{"compound": "PdWSe4", "space_group": "P2/m", "method": "r2SCAN+rVV10", "remark": "doubtful: it includes the strain energy of another functional's geometry", "ΔH_f [eV/atom]": -0.24}
{"compound": "NbSeTe", "space_group": "P3m1", "method": "LDA", "remark": "doubtful: it includes the strain energy of another functional's geometry", "ΔH_f [eV/atom]": -0.68}
{"compound": "Cu2CdZn2O5", "space_group": "R3m", "method": "PBE", "ΔH_f [eV/atom]": -0.88}
{"compound": "Ta3Nb3Ga2", "space_group": "Pmm2", "method": "PBEsol", "ΔH_f [eV/atom]": -0.16}
{"compound": "GaAlSbBi", "space_group": "Pmm2", "method": "LDA", "remark": "doubtful: it includes the strain energy of another functional's geometry", "ΔH_f [eV/atom]": 0.00}
{"compound": "GaAlSe3", "space_group": "R-3", "method": "r²SCAN", "remark": "doubtful: it includes the strain energy of another functional's geometry", "ΔH_f [eV/atom]": -0.70}
{"compound": "CuAlC2O6", "space_group": "R-3", "method": "PBE", "ΔH_f [eV/atom]": -1.56}
{"compound": "Sr2FeNbO6", "space_group": "P4/mmm", "method": "LDA", "remark": "not the ground state; doubtful: it includes the strain energy of another functional's geometry", "ΔH_f [eV/atom]": -2.83}
{"compound": "Co4NiAl5", "space_group": "P4/m", "method": "TPSS", "remark": "doubtful: it includes the strain energy of another functional's geometry", "ΔH_f [eV/atom]": -0.61}
{"compound": "HgCdSeTe", "space_group": "Pmm2", "method": "r2SCAN+SOC", "remark": "doubtful: it includes the strain energy of another functional's geometry", "ΔH_f [eV/atom]": -0.43}
{"compound": "CrNbMo2C2", "space_group": "P3m1", "method": "PET-OMat-S (machine-learned potential)", "ΔH_f [eV/atom]": -0.19}
{"compound": "Ga6P2AsSb3", "space_group": "Pmm2", "method": "PBE+D4", "ΔH_f [eV/atom]": -0.19}
{"compound": "alpha-Ga4GeO8", "space_group": "C2/m", "method": "r²SCAN", "remark": "doubtful: it includes the strain energy of another functional's geometry", "ΔH_f [eV/atom]": -2.02}
{"compound": "Er6Co2Ga", "space_group": "Immm", "method": "PBE", "ΔH_f [eV/atom]": -0.31}
{"compound": "InAsO4", "space_group": "P3_121", "method": "PBE+D3(BJ)", "remark": "doubtful: it includes the strain energy of another functional's geometry", "ΔH_f [eV/atom]": -1.30, "experiment": "InAsO4 (phase not stated): formation enthalpy = -233.8 kcal/mol (298 K)"}
{"compound": "HfTaNbSi6", "space_group": "P2", "method": "MACE-MPA-0 (machine-learned potential)", "ΔH_f [eV/atom]": -0.48}